Simulation summary

hexagonal YPt₃Ga₂ in P6/mmm by DFT (r2SCAN) -> real part of the dielectric function at 633 nm -0.51, ε2 at 633 nm 12